{"formula": "Nb2C", "sg": "P-3m1", "case": "(10-10) surface, 10.8 Å film", "xc": "DFT-PBE", "work function [eV]": 3.3}
{"formula": "beta-Sn-type indium antimonide(100) surface", "case": "5.8 Å film", "xc": "PBEsol+D3(BJ)", "work function [eV]": 4.4, "measured": "InSb (zinc blende, F-43m): work function 4.77 eV"}
{"formula": "Co2CdSi (cobalt cadmium silicide)", "sg": "P4/mmm, No. 123", "case": "(110) face, 7.9 Å film", "xc": "DFT-PBEsol", "work function [eV]": 4.6}
{"formula": "LaNiBN", "sg": "P4/nmm", "case": "(001) surface, 14.9 Å film", "xc": "DFT-PBEsol", "work function [eV]": 2.2}